Simulation summary

Crystal & Case & Theory & Remark & Result \\
\hline
an isolated pair of neutral F and Se atoms & lowest electronic state found, classical scattering by the repulsive part of the potential, by centre-of-mass energy & scalar-relativistic LDA & not checked against measurements & momentum-transfer cross section (at 100 eV) 2.55 Å²; momentum-transfer cross section (at 300 eV) 1.57 Å²; momentum-transfer cross section (at 1000 eV) 0.749 Å²; momentum-transfer cross section (at 3000 eV) 0.338 Å² \\
isolated system of one neutral tellurium atom and one neutral barium atom & lowest electronic state found, classical scattering by the repulsive part of the potential, by centre-of-mass energy & scalar-relativistic CCSD(T) & not checked against measurements; less sure, as one determinant describes the pair poorly & momentum-transfer cross section (at 1000 eV) 2.19 Å²; momentum-transfer cross section (at 3000 eV) 1.15 Å² \\